r²SCAN+SOC gives the orthorhombic InZn5Zr6 (001) surface in Immm (d_slab = 6.5 Å) (remark: doubtful: it includes the strain energy of another functional's geometry) a γ_surf of 1.74 J m-2.
GGA-PBEsol predicts that the (010) surface of InAlBSb3 in Imm2 (4.2 Å film) has a calculated smallest direct gap of 0.433 eV.
GGA-PBEsol gives orthorhombic SnTi3 in Pmmn an atomic volume of 17.3 Å³/atom.
r²SCAN gives the orthorhombic In6Au2Pd (001) surface in Immm (d_slab = 13.7 Å) an average nearest-neighbor distance ⟨dNN⟩ of 2.786 Å, a slab thickness d between the centres of the outermost atoms of 11.51 Å and a shortest interatomic contact of 2.754 Å.